We ran r²SCAN on the (150) face of orthorhombic ZnTiZrN [Cmcm] and found that its H adsorption energy (r2SCAN) is -1.00 eV, its r²SCAN adsorption energy of OH is -2.131 eV and its E_ads(H) − E_ads(OH) (r²SCAN) is 1.14 eV.

We ran r²SCAN on the (010) face of orthorhombic Fe2Dy3Si3 [Cmcm] and found that its H adsorption energy (r2SCAN) is -0.43 eV, its N adsorption energy (r2SCAN) is -1.44 eV and its r2SCAN adsorption energy of H relative to that of N is 1.01 eV.

We ran r²SCAN on the (10-10) face of CaCu5-type Ni5La and found that its H adsorption energy (r2SCAN) is -0.99 eV, its S adsorption energy (r2SCAN) is -3.17 eV and its r2SCAN adsorption energy of H relative to that of S is 2.19 eV.

When the (0001) face of rhombohedral GeVO2 [R-3m] is calculated with r²SCAN, the H adsorption energy (r2SCAN) is -0.558 eV.

We ran r²SCAN on the (111) face of face-centered cubic Ir and found that its H adsorption energy (r2SCAN) is -0.50 eV, its O adsorption energy (r2SCAN) is 0.65 eV and its r2SCAN adsorption energy of H relative to that of O is -1.15 eV.

When the (121) face of tetragonal Pd4Mn [I4/m] is calculated with r²SCAN, the H adsorption energy (r2SCAN) is -0.59 eV, the S adsorption energy (r2SCAN) is -1.467 eV and the r2SCAN adsorption energy of H relative to that of S is 0.87 eV.

When the (100) face of rocksalt TaC is calculated with r²SCAN, the H adsorption energy (r2SCAN) is -0.03 eV.

We ran r²SCAN on the (101) face of orthorhombic Rh3Ho2Si5 [Ibam] and found that its H adsorption energy (r2SCAN) is -0.35 eV, its S adsorption energy (r2SCAN) is -1.945 eV and its r2SCAN adsorption energy of H relative to that of S is 1.60 eV.